We ran r2SCAN+D3(BJ) on ordered Mg0.4Zn0.6Se0.8Te0.2 (R3m, #160) (ε = -3.6% along [1-100], all other strain components zero) and found that its strain-induced change in total energy is 9.435 meV atom⁻¹ and its axial stress under uniaxial loading (tensile positive) is -3.428 GPa.
When Ti3W2C5 (P-6m2, #187) is calculated with WC (remark: doubtful: it includes the strain energy of another functional's geometry), the heat of formation is -0.26 eV per atom.
When CuLa2LiO2S2 (P-4m2, #115) is calculated with PBEsol+D3, the heat of formation is -2.52 eV per atom.
When Hf4AuZn (Cmmm) is calculated with r²SCAN, the wavenumber of the lowest-lying optical phonon at the Brillouin zone centre (negative if imaginary) is 63.33 cm⁻¹.
When Ga4SnO8 (C2/m) is calculated with GGA-PBEsol, the average volume per atom is 11.6 Å3/atom.
We ran PET-OMat-S (machine-learned potential) on IrMo3 (Pm-3n, #223) (+2% axial strain in the [111] direction) (remark: without LO-TO splitting) and found that its ω_max(Γ) is 261 cm⁻¹.
We ran HSE on LiRb2AsF6 (Fm-3m, #225) and found that its calculated bandgap is 5.97 eV.
We ran rev-vdW-DF2 on HfAgGa (P-6m2) and found that its C13 is 78.88 GPa, its C33 is 171.5 GPa, its C44 is 57.02 GPa, its Hill-averaged Poisson ratio is 0.292, its isotropic aggregate V_P is 4.226 km s⁻¹ and its polycrystalline transverse sound velocity is 2.289 km s⁻¹.
We ran rigid-ion Morse (force field) on ordered Sr0.5Ca0.5O (P4/mmm, #123) and found that its ΔE_mix vs. Fm-3m SrO and Fm-3m CaO is 56.44 meV atom⁻¹.
We ran r2SCAN+D3(BJ) on InGa5NPBi4 (Pmm2, #25) (in the unit cell of InGa5NPSb4) and found that its calculated bandgap is 0.00 eV.
When ZrHf2S2Se4 (C2/m, #12) ((001) plane strained biaxially by -3%, remaining dimensions unchanged) is calculated with PET-OMat-S+D3(BJ) (machine-learned potential) (remark: without LO-TO splitting), the ω_max(Γ) is 320 cm⁻¹.
When AlGaInYAs4 (Pm, #6) is calculated with GGA-PBEsol, the CBM effective mass is 0.09 m_e.
We ran r2SCAN-L on Ta2V2GeSi (P4mm) and found that its average volume per atom is 14.9 Å3/atom.
When ordered In0.2Sc0.2Al0.6N (R3m, #160) (in the unit cell of InGaAl3N5) is calculated with r²SCAN, the wavenumber of the lowest-lying optical phonon at the Brillouin zone centre (negative if imaginary) is 56.03 cm⁻¹, the direction-averaged optical dielectric constant is 5.172, the n_avg (long-wavelength limit, mean over directions) is 2.274 and the Δn (n_e − n_o) is -0.037.
When Sr3Ag2Mg2P4 (P-3m1) (+1% biaxial strain in the (10-10) plane) is calculated with r2SCAN+rVV10, the calculated bandgap is 0.44 eV.
When ordered In0.125Al0.875As0.625Sb0.375 (R3m, #160) is calculated with PET-OMat-S+D3(BJ) (machine-learned potential), the average volume per atom is 25.8 Å3/atom.